Calculated properties

ScGe3 (Pm-3m, cubic) by r²SCAN -> DOS at the Fermi level 0.55 per eV per atom
Al3MnLa3Si2 (P-62m, hexagonal) by r²SCAN -> second-order elastic constant C11 106 GPa, second-order elastic constant C12 41.1 GPa, second-order elastic constant C13 54.4 GPa, second-order elastic constant C33 149 GPa, second-order elastic constant C44 79.5 GPa
ZnPdIrMg (F-43m, cubic) by r²SCAN -> unscreened Drude plasma frequency ħω_p 6.19 eV, lowest plasmon energy 15.55 eV, localized surface plasmon resonance quality factor −ε_1/ε_2 at 633 nm 0.38, solar absorptance of an opaque sample 35 %, T_vis of a 10 nm film 27 %, mean imaginary dielectric constant ε₂ due to interband transitions at wavelengths of 800 to 2500 nm 28
BeHgO2 (I-42d, tetragonal) by r²SCAN -> calculated smallest same-k valence-to-conduction gap with SOC 0.71 eV